DFT results

formula	case	method	remark	result
S substituting for O near the interface of amorphous HfO2 on single-layer WS2	0.7 Å into the amorphous HfO2 from interface 1, at a site bonded to 2 Hf	HISS	one site in one model; not converged with the cell's size; the same calculation in HSE06 missed its lab check	effective U for charge state +1 -0.89 eV
a Ge dangling bond (backed by two Si and one Ge) with added F near the interface of SiO2 on relaxed Si0.5Ge0.5(001)	1.4 Å into the Si0.5Ge0.5 from interface 1	HISS	one site in one model; the site was built around H, so may be tight; a lower structure may be missing; not checked against measurements	energy of reaction for passivation, with the atomic chemical potential fixed by F2 molecules and EF at the centre of the Si0.5Ge0.5 band gap (negative if energy is released) -3.97 eV; ΔE_pass for HF → 1/2 H2 passivation (exothermic < 0), EF at midgap of Si0.5Ge0.5 -0.93 eV